Calculated properties

Mg₄YPt₂ (P4₂/mnm), neutral B interstitial (Bᵢ), supercell of 28 atoms
functional: HSE
density of states within about 0.4 eV of the Fermi level: 0.404 states/eV per atom

MnCo2Al (Fm-3m), (110) surface, 9.9 Å film
functional: LDA
density of states within about 0.2 eV of the Fermi level: 1.030 states/eV per atom
spin polarisation near the Fermi level: 35.55 %
largest spin moment on one atom: 2.820 μB